Calculated properties

Formula	Space group	Method	Computed band gap [eV]
ordered Mg₀.₅Cd₀.₂₅Zn₀.₂₅Te	P3m1, trigonal	PBEsol+U	1.17